According to r2SCAN+rVV10, a loss peak (mostly the antisymmetric deformation of CH3 bonded to N; the lower in wavenumber of 2 such) in the infrared difference spectrum (after less before, reacting groups only, field normal to the surface, 20 cm-1 line width) of the step O-H* + O-Hf(C5H5)(NMe2)2* → (O)2Hf(C5H5)(NMe2)* + HNMe2 (earlier: HfCp(NMe2)3 binds at O-H and loses NMe2 as HNMe2) on amorphous SiO2 surface model (OH coverage = 4.1 nm⁻²) (A_cell = 1.5 nm²) (remark: such values missed their lab check in r2SCAN+rVV10; one small patch, and a learned potential made the glass; the product may have lower forms) has a harmonic wavenumber of 1444 cm-1.
At the r2SCAN+rVV10 level, the band of the C-H stretch of CH2 bonded to C and N (the highest in wavenumber of 4 such; one mode per cell) at the reacting site after the step Si-H* + Hf(NEt2)4 → Si-Hf(NEt2)3* + HNEt2 on H-terminated Si(100)-(2×1) (one H per dimer atom) (A_cell = 1.2 nm²) (remark: the product may have lower forms) shows a harmonic wavenumber of 3049 cm-1, an anharmonic wavenumber (Morse estimate) of 2920 cm-1 and a harmonic wavenumber with D in place of H of 2251 cm-1.
At the r²SCAN level, the fluorine–silicon complex (F_O–Si_Y) in cubic yttrium sesquioxide (charge +2, C1 symmetry, local vibrational mode: the 2nd highest of 4) (remark: its lab check passed, but had no case like this) shows a harmonic wavenumber of 779 cm-1 and a harmonic wavenumber (³⁰Si in place of ²⁸Si at the defect's Si) of 767 cm-1.
According to HSE06 at r2SCAN's lattice, the silicon–titanium complex (Si_Hf–Ti_Hf) in baddeleyite-type hafnium(IV) oxide (charge -1, C1 symmetry, local vibrational mode: the 2nd highest of 3, mainly a stretch of O-Si) (remark: its lab check passed, but had no case like this) has a harmonic wavenumber of 890 cm-1.